PBEsol gives Sn<sub>2</sub>Cu<sub>3</sub>Co<sub>3</sub> [No. 166] a magnetic moment per atom of 0.42 Bohr magnetons per atom.

PBE+U gives CrCu<sub>3</sub>F<sub>6</sub> [No. 139] a magnetic moment per atom of 0.00 Bohr magnetons per atom.

LDA predicts that L12 AuNi<sub>3</sub> has a magnetic moment per atom of 0.38 Bohr magnetons per atom. Measurements on Ni0.75Au0.25 (alloy, Fm-3m) find a saturation moment per atom of 0.32 μB (quenched solid solution, from saturation magnetisation extrapolated to 0 K).

r2SCAN predicts that NiCo<sub>10</sub>Fe<sub>3</sub> [No. 156] has a magnetic moment per atom of 1.84 Bohr magnetons per atom.

rev-vdW-DF2 gives ordered MnSe<sub>0.5</sub>Te<sub>0.5</sub> [No. 156] (using the Zn<sub>2</sub>SeTe cell parameters) a magnetic moment per atom of 2.40 Bohr magnetons per atom.

LDA gives CdCl2-type NiI2 [R-3m] (remark: not the ground state) a magnetic moment per atom of 0.62 Bohr magnetons per atom.

PBE gives Co<sub>2</sub>RhRu [No. 8] (-2% biaxial strain parallel to (010)) a magnetic moment per atom of 0.72 Bohr magnetons per atom.

PBE predicts that In<sub>6</sub>Ni<sub>7</sub>La [No. 72] has a magnetic moment per atom of 0.00 Bohr magnetons per atom.

r2SCAN predicts that Co5Ni3SiGe3 [P3m1] (at 12 GPa) has a magnetic moment per atom of 0.31 Bohr magnetons per atom.

PBE gives Fe4PtNi3 [C2/m] (+1% biaxial strain in the (001) plane) a magnetic moment per atom of 1.63 Bohr magnetons per atom.

PBE+D3(BJ) predicts that NbFeAs<sub>2</sub>Cl<sub>2</sub> [No. 187] (+1% biaxial strain parallel to (0001)) has a magnetic moment per atom of 0.06 Bohr magnetons per atom.

PBEsol gives Fe<sub>4</sub>ScY [No. 216] (-1.5% biaxial strain parallel to (001), zero out-of-plane strain) a magnetic moment per atom of 0.86 Bohr magnetons per atom.

LDA predicts that Co<sub>9</sub>Fe [No. 38] (at 6 GPa) has a magnetic moment per atom of 1.59 Bohr magnetons per atom.

LDA predicts that an atomically thin sheet of VTi<sub>2</sub>S<sub>4</sub>Se<sub>2</sub> has a magnetic moment per atom of 0.05 Bohr magnetons per atom.

RPBE gives TaTi<sub>2</sub>KO<sub>6</sub> [No. 99] (using the KSc<sub>2</sub>TaO<sub>6</sub> cell parameters) a magnetic moment per atom of 0.16 Bohr magnetons per atom.

WC predicts that NiMnPtPdCo<sub>2</sub>Fe<sub>2</sub> [No. 160] has a magnetic moment per atom of 1.72 Bohr magnetons per atom.